DFT results

Crystal & Space group & Case & Functional & Remark & EA [eV] & measured \\
\hline
AlInO$_3$ & R3c & (11$\bar{2}$0) surface plane, 5.2 Å film & vdW-DF-cx & - & 4.8 & - \\
Sb$_2$SeTe$_2$ & R3m & 2D slab, 2 layers & PBE+D4 & doubtful & 4.4 & - \\
wurtzite AlP & - & (10$\bar{1}$0) surface plane, 16.7 Å film & DFT (LDA) & - & 4.1 & - \\
Al$_3$AsPSb & Cm & (010) surface plane, 4.1 Å film & DFT-PBEsol & - & 3.8 & - \\
Ga$_8$S$_4$Se$_3$Te & - & 2D slab & DFT (LDA) & doubtful & 4.3 & - \\
hexagonal diamond Si & P6$_3$/mmc & (0001) surface plane, 9.5 Å film, hydrogen-capped & WC & - & 3.8 & - \\
baddeleyite (O$_2$Zr) & - & (010) surface plane, 10.5 Å film & DFT-r2SCAN & - & 1.2 & O2Zr (phase not stated): electron affinity = 2.5 eV \\
SSiZr & P4/nmm & (100) surface plane, 7.0 Å film & DFT-PBEsol & - & 4.8 & - \\
alpha-MoO$_3$ & Pnma & 2D slab, 2 layers & vdW-DF2 & - & 7.0 & MoO3 (Pnma): electron affinity = 6.4 eV \\
Zn2STe & R3m & (11-20) surface, 4.1 Å film & HSE06@PBE & - & 2.9 & - \\
Hg3B2O6 & R-3c & sheet, 1 layer & PBE+D3(BJ) & - & 3.1 & - \\
zinc blende Si$_{0.5}$Ge$_{0.5}$ & F$\bar{4}$3m & (110) surface plane, 5.9 Å film, hydrogen-capped & HSE06@PBE & - & 2.9 & - \\